Computed values

Compound  Symmetry  Case  Theory  Result  experiment
monoclinic Cr1 H5 Li3  Cm  -  r2SCAN  total magnetic moment per atom 0.00 Bohr magnetons per atom  -
orthorhombic Ag1 Bi1 Te2  P2_12_12_1  -  HSE06  computed bandgap 1.03 eV  Ag1 Bi1 Te2 (rocksalt (B1), Fm-3m): band gap = 0.3 eV
hexagonal Ge1 Sr1 Zn1  P6_3/mmc  -  r2SCAN  density 5.08 g/cm³; formation energy with respect to competing phases 15 meV atom⁻¹; E_coh per atom 3.00 eV per atom; density of states at the Fermi level 0.23 per eV per atom  -
trigonal Cs1 F6 Li1 Si1  P3m1  -  r²SCAN0  ΔE_f -3.43 eV per atom  -
trigonal C1 F2 Gd2  P-3m1  -  r²SCAN+rVV10  volume 15.3 Å3/atom  -
orthorhombic Cl4 Hg1 Rb2  Ama2  -  r²SCAN+rVV10  total magnetic moment per atom 0.00 Bohr magnetons per atom  -
cubic Fe2 Rh1 V1  F-43m  -  r2SCAN  maximum local magnetic moment 3.13 Bohr magnetons; magnetic polarization J 1.11 T; absolute spin polarisation at the Fermi level 18 %; min(E_non-FM) − E_FM 71 meV per magnetic atom  -
trigonal O6 Os2 Sr1  P-31m  -  r2SCAN  volume 14.0 Å3/atom  -
rhombohedral K1 Lu1 Te2  R-3m  -  HSE06  computed lowest direct bandgap 3.16 eV; density 5.61 g/cm³; formation energy with respect to competing phases -142 meV atom⁻¹  -
trigonal Be5 Co9 Ti4  P-3m1  -  r2SCAN  volume 10.4 Å3/atom  -
Ba6YCu3  P-3m1  -  r2SCAN  density 4.17 g/cm³; E_coh per atom 2.89 eV per atom; density of states at the Fermi level 0.69 per eV per atom  -
orthorhombic B1 K1 O4 Pb1  Pnma  -  r2SCAN  volume 14.2 Å3/atom  -
orthorhombic Au1 K1  Cmcm  -  PBE  density 5.77 g/cm³; formation energy with respect to competing phases -21 meV atom⁻¹; E_coh per atom 2.27 eV per atom  -
cubic Hg4 Pd1  Im-3m  ISPIN = 1  r²SCAN+rVV10  volume 24.2 Å3/atom  -
orthorhombic Ba1 O3 Ti1  Cmc2_1  compare: structure  LDA against the same structure  LDA energy above the lower-energy polymorph in the trial report 50 meV atom⁻¹  -
Ag5BiS4  Cmc21  -  r²SCAN+D4  volume 20.8 Å3/atom  -
Cs2PbI2Cl2  I4/mmm  -  r²SCAN+rVV10  density 4.42 g/cm³; formation energy with respect to competing phases -7 meV atom⁻¹; E_coh per atom 3.14 eV per atom  -
hexagonal Fe3 Lu2 Si1  P6_3/mmc  transition: Néel  PBE linear response, Monte Carlo  Néel point calculated by the linear-response method 619 K  -
Cs2Ba2V3F12  P-3  -  r²SCAN+rVV10  total magnetic moment per atom 0.00 Bohr magnetons per atom  -
rhombohedral Lu3 P4 Y2  R-3m  -  r²SCAN+rVV10  ΔE_f -1.60 eV per atom  -
rhombohedral Al3 F13 Zn2  R-3m  -  PBE  total magnetic moment per atom 0.00 Bohr magnetons per atom  -
tetragonal Ag2 Hg1 O2  P4_12_12  -  HSE06  computed bandgap 1.39 eV  -
tetragonal Au2 Si2 Y1  I4/mmm  ISPIN = 1  r2SCAN  shear modulus of elasticity 49 GPa; Young modulus 130 GPa  -
rhombohedral Hg2 Mn1 O6 Te1  R-3  -  HSE06  maximum local magnetic moment 4.29 Bohr magnetons; magnetic polarization J 0.00 T; min(E_non-FM) − E_FM -11 meV per magnetic atom  -